Simulation summary

compound	symmetry	system	functional	remark	result
MgCd2HgSe4	Cm	(010) surface, 10.7 Å film	WC	doubtful: it includes the strain energy of another functional's geometry	specific surface energy 0.33 J m⁻²
HfZrCN	P4/mmm	neutral Zr vacancy, 32-atom cell, from the pure elements	r²SCAN+SOC	doubtful: it includes the strain energy of another functional's geometry	E_f 6.07 eV
Nb6CdIn	Pm-3, No. 200	-	vdW-DF-C09	-	bulk elastic modulus 168 GPa
MoIr (11-20) surface	P-6m2, No. 187	5.5 Å film	DFT (LDA)	-	work function 4.81 eV